{"compound": "0.5 ML O(3-fold hollow)/W(110)-(2×1)", "system": "surface W atom (bonded to 10 W, and to Cl and Hf of the adsorbate; 1.1 Å below the adsorbate-free surface's top heavy atom) beside the adsorbed product of the step HfCl4 → HfCl3* + Cl*, adsorbed at a surface density of 0.88 × 10¹⁴ per cm²", "method": "r2SCAN ΔSCF on r2SCAN+rVV10 geometries", "remark": "its lab check passed, but had no case like this; the product may have lower forms", "core-level W 4f7/2 binding energy (from the Fermi level, calibrated to one measured line) [eV]": 31.26, "core-level W 4f7/2 binding-energy shift (relative to the substrate's own line) [eV]": -0.13, "initial-state part of the W 4f7/2 shift (relative to the substrate's own line) [eV]": 0.04, "final-state (screening) part of the W 4f7/2 shift (relative to the substrate's own line) [eV]": -0.17}